r2SCAN + spin-orbit coupling gives Cs4CaMg3F12 in R-3m a valence-band spin splitting of 0.00 meV, a valence-band spin-splitting constant of 0.00 eV Å, a conduction-band spin splitting Δc of 0.00 meV and a k-linear conduction-band spin-splitting coefficient of 0.00 eV Å. r2SCAN + spin-orbit coupling gives C5H3AgN6 in P2_1/c a valence-band spin splitting of 0.00 meV, a valence-band spin-splitting constant of 0.00 eV Å, a conduction-band spin splitting Δc of 0.00 meV and a k-linear conduction-band spin-splitting coefficient of 0.00 eV Å. r2SCAN + spin-orbit coupling predicts that BaTe3O8 in C2/c has a valence-band spin splitting of 0.00 meV, a valence-band spin-splitting constant of 0.00 eV Å, a conduction-band spin splitting Δc of 0.00 meV and a k-linear conduction-band spin-splitting coefficient of 0.00 eV Å. r2SCAN + spin-orbit coupling gives C11H12O7S in P2_1/m a valence-band spin splitting of 0.00 meV, a valence-band spin-splitting constant of 0.00 eV Å, a conduction-band spin splitting Δc of 0.00 meV and a k-linear conduction-band spin-splitting coefficient of 0.00 eV Å. r2SCAN + spin-orbit coupling gives rubidium bismuth scandium sulfide (Rb3Bi2ScS6) in C2/m a valence-band spin splitting of 0.00 meV, a valence-band spin-splitting constant of 0.00 eV Å, a conduction-band spin splitting Δc of 0.00 meV and a k-linear conduction-band spin-splitting coefficient of 0.00 eV Å. r2SCAN + spin-orbit coupling gives GeAs4S8 in F-43m a valence-band spin splitting of 0.00 meV and a conduction-band spin splitting Δc of 0.00 meV. r2SCAN + spin-orbit coupling predicts that lanthanum bismuth oxide (LaBiO4) in I4_1/a has a valence-band spin splitting of 0.00 meV, a valence-band spin-splitting constant of 0.00 eV Å, a conduction-band spin splitting Δc of 0.00 meV and a k-linear conduction-band spin-splitting coefficient of 0.00 eV Å. r2SCAN + spin-orbit coupling gives CsRbSiO2S in C2/m a valence-band spin splitting of 0.00 meV, a valence-band spin-splitting constant of 0.00 eV Å, a conduction-band spin splitting Δc of 0.00 meV and a k-linear conduction-band spin-splitting coefficient of 0.00 eV Å.